Calculated properties

[HSE06] rutile germanium oxide in P4_2/mnm, point defect Ar_{i}, chemical potentials referenced to the elemental phases (remark: a lower state may be missing; not checked against measurements): E_form at the VBM (q = 0) = 11.74 eV
[HSE06] cubic aluminum monophosphide, point defect B_{P}, chemical potentials referenced to the elemental phases (remark: not checked against measurements): E_form at the VBM (q = +1) = 4.49 eV
[r2SCAN with HSE06 band edges] ordered Mg0.125Zn0.875Se in F-43m, point defect Ni_{Mg}, ordered alloy, under the most favorable growth conditions for the defect, Δμ_Ni = -0.33 eV and Δμ_Mg = -2.55 eV relative to the elemental phases (remark: not checked against measurements): E_form at the VBM (q = +2) = 0.46 eV, E_form at the VBM (q = +1) = -0.06 eV, E_form at the VBM (q = 0) = 0.35 eV, E_form at the VBM (q = -1) = 2.32 eV, E_form at the VBM (q = -2) = 5.61 eV, formation energy with the Fermi level at midgap = 0.35 eV
[r2SCAN with HSE06 band edges] Zn4SeS3 in P-43m, interstitial N, an ordered alloy, in the growth that favours it most, with chemical potentials relative to the elements of -1.03 eV for N (remark: a lower state may be missing; an unsure finite-size correction; not checked against measurements): E_form at the VBM (q = +3) = 4.39 eV, E_form at the VBM (q = -3) = 12.66 eV
[r2SCAN with HSE06 band edges] YAl3N4 in Cm, Be on Y's site, an ordered alloy, in the growth that favours it most, with chemical potentials relative to the elements of -1.33 eV for Be and -2.89 eV for Y (remark: the host itself is unstable; the chemical potentials are unsure; not checked against measurements): E_form at the VBM (q = +1) = -1.86 eV, E_form at the VBM (q = 0) = -0.37 eV, E_form at the VBM (q = -1) = 1.21 eV, formation energy with the Fermi level at midgap = -0.65 eV
[r2SCAN with HSE06 band edges] ordered Hf0.5Zr0.5O2 in P2_1, point defect Fe_{i}, chemically ordered alloy, growth conditions giving the lowest formation energy, Δμ(Fe) = 0 eV with respect to elemental Fe (remark: a lower state may be missing; not checked against measurements): E_form at the VBM (q = -2) = 13.91 eV, formation energy with the Fermi level at midgap = 3.05 eV
[r2SCAN+rVV10 with HSE06 band edges] ordered AlSb0.5As0.5 in P-4m2, point defect Ba_{Al}, ordered alloy, under the most favorable growth conditions for the defect, Δμ_Ba = -2.43 eV and Δμ_Al = -0.35 eV relative to the elemental phases (remark: not converged with the cell's size; not checked against measurements): E_form at the VBM (q = +1) = 2.96 eV, E_form at the VBM (q = 0) = 3.16 eV, E_form at the VBM (q = -1) = 3.83 eV, formation energy with the Fermi level at midgap = 3.16 eV
[r2SCAN with HSE06 band edges] α-beryllium monoxide, point defect Ce_{Be}, at the chemical-potential limit giving the lowest formation energy, Δμ(Ce) = -0.45 eV, Δμ(Be) = -0.13 eV (elemental references) (remark: an unsure finite-size correction; not checked against measurements): E_form at the VBM (q = +2) = -2.06 eV, E_form at the VBM (q = -4) = 44.80 eV